molybdenum oxytrifluoride [Cm, No. 8] was studied in Boltzmann equation in r²SCAN+U+rVV10 (remark: without scattering by spins), where its lattice thermal conductivity along the least conductive direction at room temperature (BTE, r2SCAN+U) equals 1.34 W m-1 K-1, its lattice thermal conductivity anisotropy κ_max/κ_min at room temperature (r2SCAN+U, BTE) equals 4.71 and its orientation-averaged phonon thermal conductivity at room temperature calculated with vdW-corrected r²SCAN+U equals 4.5 W m-1 K-1. Within r²SCAN+rVV10, Ba4Pt [R-3m, No. 166] is found to have a formation energy per atom of -0.4 eV/atom. Within r2SCAN, Pb2In2S5 [Cmcm, No. 63] is found to have a theoretical density of 6.17 g/cm3 and a cohesion energy of 3.47 eV/atom. ordered Sr0.5Ca0.5N2 [I41/amd, No. 141] was studied in r2SCAN, where its highest magnetic moment on any atom equals 0.28 μB, its magnetisation μ0M equals 0.00 T, its magnitude of the spin polarisation P at the Fermi energy equals 0.00 % and its E(lowest non-FM order) − E(FM) equals -60 meV per magnetic atom. Within r2SCAN, the (011) surface of LuBi3O6 [P21/c] (remark: perhaps lowered by a distortion) is found to have a surface energy per unit area of 0.5 J/m^2. The (0001) facet of HgGa2Se2 [P-6m2, No. 187] was studied in r²SCAN+rVV10, where its surface energy per unit area equals 0.2 J/m^2. Within an independent-particle absorption spectrum (r²SCAN+rVV10, shifted to HSE06's gap), LiMg6Ga2AlTe9 [P2/c, No. 13] is found to have a computed absorption onset offset E_onset − Eg of 0.28 eV, a Δn at 589 nm of 0.043 and an index of refraction at 589 nm of 2.72. bismuth pyrotitanate [Ima2, No. 46] was studied in HSE06, on the structure from r²SCAN+rVV10, of the electrons alone, at long wavelengths, where its birefringence Δn calculated with HSE06 equals 0.033 and its n_HSE06 equals 2.420. hafnium dichloride [P63/mmc, No. 194] was studied in HSE06, where its computed minimum direct band gap equals 2.22 eV. Within r²SCAN+rVV10, Mn2ZnAl6Sb6Te3 [P31m, No. 157] is found to have a theoretical density of 4.55 g/cm3 and a cohesion energy of 3.39 eV/atom. MgSi5P2 [P-4m2, No. 115] was studied in r²SCAN+rVV10, where its shear modulus equals 49 GPa and its Young's modulus E equals 123 GPa. Al2Re2O9 [Cmc21] was studied in r2SCAN, where its atomic volume equals 13 A^3/atom.